Simulation summary

[DFT (r2SCAN)] Fe2Co [P-3m1]: density = 8.24 g cm⁻³, energy relative to competing phases = 49 meV/atom, cohesive energy = 4.80 eV atom⁻¹, DOS at the Fermi level = 0.35 per eV per atom
[r2SCAN+U] CrAlAg2O4 [#164]: maximum atomic magnetic moment μ_max = 2.40 Bohr magnetons, magnetization = 0.00 T, energy of the lowest non-ferromagnetic order relative to the ferromagnetic state = -20 meV per magnetic atom
[HSEsol] enargite-type Cu3SbS4: calculated bandgap energy = 0.8 eV; vs measured: Cu3SbS4 (famatinite, I-42m): band gap = 0.74 eV (298 K)
[hybrid DFT (HSE06)] ReNbLa2N6 [#7]: calculated bandgap energy = 1.3 eV
[r2SCAN+U+rVV10] IrFeCl6 [#43]: atomic volume = 22 Å³/atom
[optB86b-vdW] PtPdI4 [#2]: density = 6.86 g cm⁻³
[an independent-particle absorption spectrum (r2SCAN, shifted to HSE06's gap)] Tl2MgO4 [P4122], gap: HSE06, wavelength: 808, thickness: 500: calculated blueshift of the optical absorption onset from the electronic band gap = 0.53 eV, index of refraction at 808 nm = 2.58, Δn(808 nm) = 0.010
[r2SCAN+U] TiFeSbO6 [#102]: bulk modulus B0 = 215 GPa